DFT results

DFT (r2SCAN) predicts that Ba5Ta4O14 (#65) has a bulk modulus of 144 GPa.

DFT (r2SCAN) gives ErPdSn (#62) a volume of 21.5 Å³/atom.